First-principles data

Compound; Symmetry; System; Functional; Remark; Result
an extra N atom in amorphous W36Si14N50; -; in one cell, at the highest saddle of the easiest endless path, with nearby atoms W 1.86, W 1.99, W 2.10, W 2.23 Å away, without zero-point energy; r2SCAN; "not checked against measurements; one hop may have a higher saddle; exchange with the host's own atoms wasn't searched, and may be easier; for H in metallic glasses such barriers are mostly above the measured ones; a learned potential made the glass"; "activation energy of permeation (per atom, from N2 gas) 1.54 eV; activation energy of diffusion 3.00 eV"
surface reaction SiHBr2_ads → SiBr2_ads + H_ads on tetragonal MoSi2(110) terminated by both Mo and Si atoms; -; -; harmonic transition-state theory on optB88-vdW//rev-vdW-DF2; the same calculation in rev-vdW-DF2 missed its lab check on barriers; "log10 of the forward rate constant in s⁻¹ (200 °C) 6.0; log10 of the forward rate constant in s⁻¹ (300 °C) 7.3; log10 of the forward rate constant in s⁻¹ (400 °C) 8.2; log10 of the backward rate constant in s⁻¹ (300 °C, per site at unit coverages) 6.2"
amorphous In-Ga oxide (In:Ga = 1:1); -; O atom (bonded to 1 In and 2 Ga at 1.84 to 2.14 Å), defect-free, quenched sample 8; r²SCAN with semicore states; "such values missed their lab check; a learned potential made the glass"; quadrupole coupling C_Q of ¹⁷O 5.22 MHz
alpha-aluminum oxide; -; gold dopant on an aluminum site (AuAl), spin state with total moment 1 μB for defect charge -1 and 0 μB for defect charge -2; HSE06; such barriers missed their lab check, and real ones can be far lower; "classical capture barrier from the configuration-coordinate curves (electron capture at charge -1) 0.88 eV; Marcus capture barrier (electron capture at charge -1) 0.85 eV; Marcus capture barrier (hole capture at charge -2) 0.93 eV"
the reaction IrF6* + H* → IrF5* + HF* on Si-terminated IrSi(011) (axes b < a < c) precovered with 10.2 H per nm²; -; 1.57 nm² cell; RPBE//rev-vdW-DF2; "the barrier may be too low, as DFT didn't follow the whole path; DFT didn't follow the whole path; further bonds break past the saddle"; activation barrier from the separately adsorbed reactants 1.35 eV
polar o-phase (Pca21) HfO2 (001) film with 2 layers of metal ions and vacuum on both sides; -; polar axis along c, 2 H2O adsorbed on each surface per 26 Å² cell; r²SCAN+rVV10; "not checked against measurements; it may have no barrier to the lower form; only metastable"; "effective coordination number in cation layer 1 (counted from the polarization's positive face) 6.6; effective coordination number in cation layer 2 (counted from the polarization's positive face) 7.5"
AlSc; Pm-3m, no. 221; Sb solute, chemical potentials bounded by the elemental phases or spontaneous vacancy formation, competing compounds not considered; PBEsol on r²SCAN geometries; "the same calculation in r2SCAN missed its lab check; may not be converged with the cell's size; this route is in doubt"; "equilibrium activation energy of diffusion by Sc vacancies, from its most stable site (Sc-rich) 4.45 eV; equilibrium activation energy of diffusion by Sc vacancies, from its most stable site (Al-rich) 1.65 eV"
4H-SiC (P63mc) with Ti on 2.78% of the Si sites (1.3×10²¹ cm⁻³); -; periodic array of neutral dopants, site beside 4 C (quasi-cubic), at the undoped r2SCAN lattice, site symmetry 3m, no spin-orbit coupling; r2SCAN; "not checked against measurements; another form is close in energy, and other methods may prefer it"; "shift of the valence band edge on doping (aligned at the host's cores) -0.078 eV; spectral weight kept by the valence band edge 95 %; share of the valence band edge on Ti 1.3 %; shift of the conduction band edge on doping (aligned at the host's cores) -0.113 eV; spectral weight kept by the conduction band edge 74 %; share of the conduction band edge on Ti 35 %"
diffusion of P along the coincidence interface between Ir(111) and N-terminated TiN(111); -; lattices matched 16:13 by surface cells, in-plane rotation 13.9°, TiN lattice strained to fit by 0.8% and 0.8%; r2SCAN; "this method missed its lab check; an idealized interface"; "migration barrier of the pair of substitutional P and a vacancy on Ir sites (along [-101]) 2.28 eV; migration barrier of the pair of substitutional P and a vacancy on Ir sites (along [1-21]) 2.28 eV; migration barrier of the P interstitial or interstitialcy (along [-101]) 1.49 eV; migration barrier of the P interstitial or interstitialcy (along [1-21]) 1.49 eV"
amorphous In-Ga-Zn oxide (In:Ga:Zn = 1:4:1); -; "O atom (bonded to 1 In, 1 Ga and 1 Zn; 2.71 Å from the defect) at interstitial H (charge -1; as H on metal; nearest metals Zn at 1.8 Å, In at 1.9 Å, Ga at 2.9 Å, Zn at 2.9 Å and In at 3.1 Å)"; HSE06 on r²SCAN geometries; "such values missed their lab check; a learned potential made the glass; usually not the lowest form at this charge"; quadrupole coupling C_Q of ¹⁷O 5.15 MHz
hydroxylated anatase TiO2(001) surface with a terminal OH density of 4.7 nm⁻²; -; reaction O-H* + TiCp2Me2 → O-Ti(C5H5)2Me* + CH4 (first ligand exchange), 1.28 nm² supercell; rev-vdW-DF2//r²SCAN+rVV10; r2SCAN+rVV10 missed its lab check on barriers; "activation barrier (from the adsorbed state) 0.17 eV; transition-state energy (relative to the separated reactants) -0.47 eV; reverse barrier (from the adsorbed products) 1.95 eV; overall barrier (largest rise from any state to a later one, desorption included) 0.18 eV"
amorphous InGaZnO_x (In/Ga/Zn molar ratio 3/1/1); -; "O atom (bonded to 3 In; 3.75 Å from the defect) at an O vacancy (charge 0; the missing O was bonded to 4 In; nearest metals In at 1.8 Å, In at 2.1 Å, In at 2.4 Å, In at 2.6 Å and In at 3.8 Å)"; LAK on r²SCAN geometries; "such values missed their lab check; a learned potential made the glass"; quadrupole coupling C_Q of ¹⁷O 4.86 MHz
non-crystalline Ga2O3; -; "O atom (bonded to 3 Ga; to 4 Ga without the defect; 1.97 Å from the defect) at an O vacancy (charge 0; the missing O was bonded to 3 Ga; nearest metals Ga at 2.1 Å, Ga at 2.1 Å, Ga at 2.3 Å, Ga at 3.0 Å and Ga at 3.2 Å)"; HSE06 on r²SCAN geometries; "such values missed their lab check; a learned potential made the glass"; quadrupole coupling C_Q of ¹⁷O 5.06 MHz
MFM capacitor at V = 0 (film: Pca21 Hf0.5Zr0.5O2 (001), both electrodes: TaN (111) with Ta termination); -; 8 cation planes thick, ordered alloy, rock-salt TaN strained to fit the film, abrupt single-domain model, polarization counted from cubic fluorite, with 1/2 O removed and 1/2 N added for each outermost cation at its top interface, polarized toward the top interface; PBEsol with a finer k-mesh on r²SCAN+rVV10 geometries; "not checked against measurements; an electrode reconstructed; an electrode reconstructed in the reference capacitor; includes any change in the interface's reconstruction"; energy change from the stoichiometric interface (relative to O2 and N2 at 0 K, uncorrected) 2.11 eV per O replaced
a Si dangling bond (backed by three Si) with added OH near the interface of HfSiO4 on Si(001); -; 0.7 Å into the Si from interface 1, the upper (001) face of Si against HfSiO4; r2SCAN; "one site in one model; the site was built around H, so may be tight; a lower structure may be missing; its depth differs with its charge; not checked against measurements"; "binding energy (positive if bound) relative to a free OH radical (charge 0 before and after) 4.58 eV; binding energy (positive if bound) relative to a free OH radical (Fermi level at the VBM of Si) 4.58 eV; binding energy (positive if bound) relative to a free OH radical (Fermi level at mid-gap of Si) 4.58 eV; binding energy (positive if bound) relative to a free OH radical (Fermi level at the CBM of Si) 4.49 eV"
amorphous Ga-Zn oxide (Ga:Zn = 1:5); -; "O atom (bonded to 1 Ga and 2 Zn; 2.70 Å from the defect) at an O vacancy with one H 2.3 Å away (charge -1; as H on metal; the missing O was bonded to 1 Ga and 3 Zn; the metals nearest to the vacant site are Zn at 1.3 Å, Ga at 1.5 Å, Zn at 2.0 Å, Zn at 2.4 Å and Zn at 3.5 Å)"; r2SCAN; "not checked against measurements; a learned potential made the glass; metals trap two of the electrons, and in HSE06 such forms are almost never as stable as charge +1; without the cell's charged background, about 0.2 eV higher per unit of positive charge; with the core hole its sign may differ"; "initial-state O 1s binding-energy shift (relative to its element's mean in the defect-free film) -0.16 eV; initial-state O 1s binding-energy shift (relative to the same atom without the defect) 0.02 eV"
gaseous MnCp(CO)(SMe2)⁺; -; sextet, cation of: carbonyl(cyclopentadienyl)(dimethyl sulfide)manganese; ωB97X-D3(BJ); a ground state's spin is unsure; "Hirshfeld charge on the Mn atom 0.38 e; Hirshfeld charge on the cyclopentadienyl ligand 0.02 e; Hirshfeld charge on the carbonyl ligand 0.21 e; Hirshfeld charge on the dimethyl sulfide ligand 0.40 e; Hirshfeld spin population on the Mn atom 4.53; Hirshfeld spin population on the cyclopentadienyl ligand 0.29"
bare NiAl(110); -; ordered monolayer of the phosphonic acid C12H24F3O3P (R-PO(OH)2 → RPO3H* + ½ H2, R = 12,12,12-trifluorododecyl), 3.46 molecules per nm², 2 per cell; rev-vdW-DF2; -; "number of gauche bonds in the tails 0 per cell; mean number of bonds to the surface 2 per molecule; mean bond length from the molecule's O to the surface's Al 1.90 Å"
tantalum trialuminide; I4/mmm, no. 139; D0₂₂ structure, uniaxial compression along [110], other stresses relaxed; r2SCAN; -; transverse strain (along [001], at 12% compressive strain) 2.2 %
silicon-I; -; tellurium–bismuth defect pair (TeSi–BiSi), spin state with total moment 1 μB for defect charge +2 and 0 μB for defect charge +1; r2SCAN; "one charge is never the lowest (negative U); it has rearranged away from the named sites; the pair isn't bound at some charges; one charge would lose its carrier to a band; from an extrapolated curve; such values missed their lab check"; "relaxation energy (charge +2, from the geometry of charge +1) 0.34 eV; Huang Rhys factor (charge +2, from the geometry of charge +1) 54"
the gas-phase silylation Hf(N(CH3)2)3Cp + Si2H6 → Hf(N(CH3)2)2(SiH3)Cp + SiH3N(CH3)2; -; -; PW6B95-D3(BJ)//ωB97X-D3(BJ); not checked against measurements; reaction enthalpy at 298 K 22.9 kJ/mol
non-crystalline InGaZnO4; -; "Ga atom (with a share of the trapped electrons; neighbours O at 1.94, 1.95 and 1.97 Å; nearest metal Zn at 2.44 Å; 1.47 Å from the defect) at an O vacancy with one H 3.4 Å away (charge -1; as H on metal; the missing O was bonded to 3 In and 1 Ga; the metals nearest to the vacant site are Ga at 1.5 Å, Zn at 1.9 Å, Ga at 2.2 Å, Zn at 3.2 Å and Ga at 3.3 Å)"; HSE06 on r²SCAN geometries; "such values missed their lab check; a learned potential made the glass; metals trap two of the electrons, and in HSE06 such forms are almost never as stable as charge +1; the sign means little, as η is near 1"; "quadrupole coupling C_Q of ⁷¹Ga 16.3 MHz; field-gradient asymmetry η 0.92"
CH3CH2OH* on Mo(110) at an EtCp precoverage of 2.3 nm⁻²; -; supercell area of 1.75 nm²; optB88-vdW//rev-vdW-DF2; the same calculation in rev-vdW-DF2 missed its lab check on clean surfaces; adsorption energy (negative if bound) -0.58 eV
gas-phase formation of SiH3OCH3 and AlH2(CH3O) from SiH2(OCH3)2 and AlH3 via ligand exchange; -; -; transition-state theory with Eckart tunneling on ωB97M-V//ωB97X-D3(BJ); "not checked against measurements; overstated, as the saddle lies below the reactants"; "log10 of the rate constant in cm³ molecule⁻¹ s⁻¹ (100 °C, high-pressure limit) -9.3; log10 of the rate constant in cm³ molecule⁻¹ s⁻¹ (200 °C, high-pressure limit) -9.5; log10 of the rate constant in cm³ molecule⁻¹ s⁻¹ (300 °C, high-pressure limit) -10.0; log10 of the rate constant in cm³ molecule⁻¹ s⁻¹ (400 °C, high-pressure limit) -10.4"
rhodium metal; Fm-3m, no. 225; [1-12]-oriented step edge on the (110) face, not reconstructed, height of one monolayer; LDA on rescaled PBEsol geometries; "the same calculation in r2SCAN+rVV10 missed its lab check; not converged with the slab's thickness or the k-mesh; sensitive to numerical error, as the lowest step costs so little"; ratio of step energies (this one's per length to that of the step along [1-10]) 247.55
the gas-phase protolysis AlH2Cl + H2 → AlH3 + HCl; -; -; collision-limit rate theory on PBE0-D3(BJ)//ωB97X-D3(BJ); "the same calculation in ωB97M-V missed its lab check on rates; no saddle was found, and the real rate may be far lower"; "log10 of an upper bound on the rate constant in cm³ molecule⁻¹ s⁻¹ (100 °C, high-pressure limit) -29.7; log10 of an upper bound on the rate constant in cm³ molecule⁻¹ s⁻¹ (200 °C, high-pressure limit) -25.2; log10 of an upper bound on the rate constant in cm³ molecule⁻¹ s⁻¹ (300 °C, high-pressure limit) -22.3; log10 of an upper bound on the rate constant in cm³ molecule⁻¹ s⁻¹ (400 °C, high-pressure limit) -20.3"
neutral complex [Ce(C2H3O2)2(OH)(H2O)3] in water; -; "distorted dodecahedral, doublet, ligand bound by 4 carboxyl O; ligand, in any protonation state: acetate"; ωB97M-V/SMD//B3LYP-D4 with no outer waters; -; "intrinsic atomic orbital charge on Ce 1.37 e; mean intrinsic atomic orbital charge per acetate ligand -0.64 e; intrinsic atomic orbital charge on the hydroxide ligand -0.54 e; mean intrinsic atomic orbital charge per water ligand 0.15 e; intrinsic atomic orbital charge on the most positive H 0.427 e; spin population on Ce 1.01"
tungsten mononitride; Pm-3m, no. 221; bromine interstitial migration, resting configuration: Br substitutes for N and expels it, in Br2 gas at 1 bar, ideal dilute solution without compound formation; RPBE + harmonic transition-state theory on rescaled r²SCAN geometries and vibrations; "not checked against measurements; the lowest interstitial has a host atom off its site, which may take a high barrier to reach; in the undisturbed crystal it would dissolve less, bind to vacancies much more strongly and perhaps move faster; the small cell strains the interstitial, raising its energy; one saddle of the network is mostly a move of host atoms, with an assumed prefactor; a lower path may have been missed"; "log10 of the permeability in atoms/(m s) (100 °C) -121.6; log10 of the permeability in atoms/(m s) (400 °C) -60.0; log10 of the permeability in atoms/(m s) (800 °C) -31.4"
BiSbTe3; P2/m, no. 10; manganese dopant on a bismuth site (MnBi), alloy with an ordered atomic arrangement; r²SCAN+rVV10 with HSE06 band edges; "a further charge may be stable; this method missed its lab check"; "highest stable charge 0.00 e; lowest stable charge -1 e"
surface-hydroxylated m-ZrO2(-111) (4.5 OH_br/nm²); -; "N atom (in C4H13N2Si; bonded to 2 C and Si) of the adsorbed product of the step O-H* + SiH(NMe2)3 → O-SiH(NMe2)2* + HNMe2, areal coverage of 0.75 per square nanometer"; PBEsol ΔSCF on r²SCAN+rVV10 geometries; "its lab check passed, but had no case like this; the product may have lower forms"; core-level N 1s binding energy (from the vacuum level of the adsorbate-free surface, calibrated to one measured line) 403.69 eV
amorphous InGaZnO_x (In/Ga/Zn molar ratio 4/1/1); -; "O atom (of a hydroxyl; neighbours In at 2.11 Å (which has 6 O), In at 2.29 Å (6 O), In at 2.38 Å (6 O); H at 0.980 Å; 0.98 Å from the defect) at interstitial H (charge +1; as a hydroxyl; nearest metals In at 2.4 Å, In at 2.6 Å, In at 2.7 Å, Ga at 2.8 Å and Ga at 2.8 Å)"; r2SCAN; "such values missed their lab check; a learned potential made the glass; includes a lasting rearrangement of the glass"; "quadrupole coupling C_Q of ¹⁷O -5.21 MHz; field-gradient asymmetry η 0.53"
GaN(10-10) passivated with one NH2 group on every outermost Ga and one H atom on every outermost N; -; band of the rock of NH2 bonded to Ga (4 modes per cell) at the reacting site before the step N-H* + HfCl4 → N-HfCl3* + HCl, 1.0 nm² surface cell; rev-vdW-DF2; -; harmonic wavenumber (intensity-weighted mean) 843 cm-1